Relaxed structures from a DFT study of these cases:
- Ag on Ni's site in NiSi2 (Fm-3m)
- Ag on Si's site in NiSi2 (Fm-3m)
- interstitial Ag in NiSi2 (Fm-3m)
- an added Ag atom in NiSi2 (Fm-3m)
- dissolved Ag in NiSi2 (Fm-3m)
- Ag migration by the interstitial mechanism in NiSi2 (Fm-3m)
- Ag migration by the vacancy mechanism in NiSi2 (Fm-3m)

They can include metastable forms and reference structures, such as a clean host or a free molecule. Learned potentials proposed many of the starting structures, and made any amorphous part.

The perfect supercell (64 Ni and 128 Si atoms), relaxed in r2SCAN:
192
Lattice="0 10.7724 10.7724 10.7724 0 10.7724 10.7724 10.7724 0" pbc="T T T"
Si 1.344 1.349 1.345
Si 4.038 4.042 1.345
Si 6.731 6.735 1.345
Si 9.424 9.428 1.345
Ni 2.691 0.002 2.692
Ni 5.384 2.695 2.692
Ni 8.077 5.388 2.692
Ni 10.77 8.082 2.692
Si 4.038 1.349 4.038
Si 1.344 4.042 4.038
Si 4.037 4.042 4.038
Si 6.731 4.042 4.038
Si 4.037 6.735 4.039
Si 6.731 6.735 4.038
Si 9.424 6.735 4.039
Si 6.73 9.428 4.039
Si 9.424 9.428 4.038
Si 12.117 9.428 4.038
Si 9.424 12.121 4.039
Si 12.117 12.121 4.038
Ni 5.384 0.002 5.385
Ni 2.691 2.695 5.385
Ni 8.077 2.695 5.385
Ni 5.384 5.388 5.385
Ni 10.77 5.389 5.385
Ni 8.077 8.082 5.385
Ni 13.463 8.082 5.385
Ni 10.77 10.775 5.385
Si 6.731 1.349 6.732
Si 4.037 4.042 6.732
Si 6.731 4.042 6.731
Si 9.424 4.042 6.732
Si 1.344 6.735 6.732
Si 4.037 6.735 6.732
Si 6.731 6.735 6.732
Si 9.424 6.735 6.732
Si 12.117 6.735 6.732
Si 4.037 9.428 6.732
Si 6.73 9.428 6.732
Si 9.424 9.428 6.732
Si 12.117 9.428 6.732
Si 14.81 9.428 6.732
Si 6.731 12.121 6.732
Si 9.424 12.121 6.732
Si 12.117 12.121 6.732
Si 14.81 12.121 6.731
Si 9.424 14.814 6.732
Si 12.117 14.814 6.731
Ni 8.077 0.002 8.078
Ni 5.384 2.695 8.078
Ni 10.77 2.695 8.078
Ni 2.691 5.388 8.078
Ni 8.077 5.388 8.078
Ni 13.463 5.389 8.078
Ni 5.384 8.082 8.078
Ni 10.77 8.082 8.078
Ni 16.157 8.082 8.078
Ni 8.077 10.775 8.078
Ni 13.463 10.775 8.078
Ni 10.77 13.468 8.078
Si 9.424 1.349 9.425
Si 6.731 4.042 9.425
Si 9.424 4.042 9.425
Si 12.117 4.042 9.425
Si 4.037 6.735 9.425
Si 6.73 6.735 9.425
Si 9.424 6.735 9.425
Si 12.117 6.735 9.425
Si 14.81 6.735 9.425
Si 1.344 9.428 9.425
Si 4.037 9.428 9.425
Si 6.731 9.428 9.425
Si 9.424 9.428 9.425
Si 12.117 9.428 9.425
Si 14.81 9.428 9.425
Si 17.503 9.428 9.425
Si 4.038 12.121 9.425
Si 6.731 12.121 9.425
Si 9.424 12.121 9.425
Si 12.117 12.121 9.425
Si 14.81 12.121 9.425
Si 17.503 12.121 9.425
Si 6.731 14.814 9.425
Si 9.424 14.814 9.425
Si 12.117 14.814 9.425
Si 14.81 14.814 9.425
Si 9.424 17.508 9.425
Si 12.117 17.507 9.425
Ni 10.77 0.002 10.771
Ni 8.077 2.695 10.771
Ni 13.463 2.695 10.771
Ni 5.384 5.388 10.771
Ni 10.77 5.388 10.771
Ni 16.157 5.388 10.771
Ni 2.691 8.082 10.771
Ni 8.077 8.082 10.771
Ni 13.463 8.082 10.771
Ni 18.85 8.082 10.771
Ni 5.384 10.775 10.771
Ni 10.77 10.775 10.771
Ni 16.156 10.775 10.771
Ni 8.077 13.468 10.771
Ni 13.463 13.468 10.771
Ni 10.77 16.161 10.771
Si 9.424 4.042 12.118
Si 12.117 4.042 12.118
Si 6.731 6.735 12.118
Si 9.424 6.735 12.118
Si 12.117 6.735 12.118
Si 14.81 6.735 12.118
Si 4.038 9.428 12.118
Si 6.731 9.428 12.118
Si 9.424 9.428 12.118
Si 12.117 9.428 12.118
Si 14.81 9.428 12.118
Si 17.503 9.428 12.118
Si 4.037 12.121 12.118
Si 6.731 12.121 12.118
Si 9.424 12.121 12.118
Si 12.117 12.121 12.118
Si 14.81 12.121 12.118
Si 17.503 12.121 12.118
Si 20.196 12.121 12.118
Si 6.731 14.814 12.118
Si 9.424 14.814 12.118
Si 12.117 14.814 12.118
Si 14.81 14.814 12.118
Si 17.503 14.814 12.118
Si 9.424 17.507 12.118
Si 12.117 17.508 12.118
Si 14.81 17.507 12.118
Si 12.117 20.201 12.118
Ni 10.77 2.695 13.464
Ni 8.077 5.388 13.464
Ni 13.463 5.388 13.464
Ni 5.384 8.082 13.464
Ni 10.77 8.081 13.464
Ni 16.156 8.082 13.464
Ni 8.077 10.775 13.464
Ni 13.463 10.775 13.464
Ni 18.849 10.775 13.465
Ni 10.77 13.468 13.464
Ni 16.156 13.468 13.465
Ni 13.463 16.161 13.464
Si 9.424 6.735 14.811
Si 12.117 6.735 14.811
Si 6.731 9.428 14.811
Si 9.424 9.428 14.811
Si 12.117 9.428 14.811
Si 14.81 9.428 14.811
Si 6.731 12.121 14.811
Si 9.424 12.121 14.811
Si 12.117 12.121 14.811
Si 14.81 12.121 14.811
Si 17.503 12.121 14.811
Si 9.424 14.814 14.811
Si 12.117 14.814 14.811
Si 14.81 14.814 14.811
Si 17.503 14.814 14.811
Si 20.196 14.814 14.811
Si 12.117 17.507 14.811
Si 14.81 17.508 14.811
Si 17.503 17.507 14.811
Si 14.81 20.201 14.811
Ni 10.77 5.388 16.157
Ni 8.077 8.082 16.158
Ni 13.463 8.081 16.158
Ni 10.77 10.774 16.158
Ni 16.156 10.775 16.158
Ni 13.463 13.468 16.158
Ni 18.85 13.468 16.158
Ni 16.156 16.161 16.158
Si 9.424 9.428 17.504
Si 12.117 9.428 17.504
Si 9.424 12.121 17.504
Si 12.117 12.121 17.504
Si 14.81 12.121 17.504
Si 12.117 14.814 17.504
Si 14.81 14.814 17.504
Si 17.503 14.814 17.504
Si 14.81 17.508 17.504
Si 17.503 17.508 17.504
Si 20.196 17.507 17.504
Si 17.503 20.201 17.504
Ni 10.77 8.082 18.851
Ni 13.463 10.775 18.851
Ni 16.157 13.468 18.851
Ni 18.85 16.161 18.851
Si 12.117 12.121 20.197
Si 14.81 14.814 20.197
Si 17.503 17.507 20.197
Si 20.196 20.201 20.197
